Within LDA, a freestanding sheet of BN [P6̄m2] (2 ML) (remark: doubtful) is found to have a VBM depth below vacuum of 6.14 eV.
Within r2SCAN+D3(BJ), brucite MgH₂O₂ is found to have a formation energy of -1.93 eV/atom. When it is measured, the formation enthalpy is -925 kJ/mol, or -1.92 eV/atom (298 K).
Within PBE0@PBE, an ordered Cd₀.₅Zn₀.₅S(112̄0) slab [R3m] (film thickness 6.0 Å) is found to have a VBM depth below vacuum of 7.09 eV.
Cadmium at the aluminum position (site 1 of 4) in ordered Ga₀.₂Al₀.₈P [Cm] (sublattice concentration 1/12) was studied in PET-MAD-S 1.6 (machine-learned potential), where its substitution energy E_sub equals 1.77 eV.
Within PBEsol, Al₃GaN₂P₂ [P3m1] is found to have a bulk modulus B0 of 113 GPa.
Aluminum at the platinum position in a sheet of PtS₂ (25% Al-doped) was studied in HSE06 (remark: doubtful), where its total spin moment ms of the cell equals 0.996 μB.
Phosphorus at the sulfur position in TaMoS₂Se₂ [P6̄m2] (sublattice concentration 1/8) was studied in LDA (remark: doubtful: it includes the strain energy of another functional's geometry), where its substitution energy E_sub equals 1.79 eV.
a CaO(0 0 1) slab (film thickness 14.5 Å) was studied in rigid-ion Morse (force field), where its surface energy equals 0.81 J m⁻². As measured, CaO (Fm-3m) has a mean surface energy of 1.3 J/m².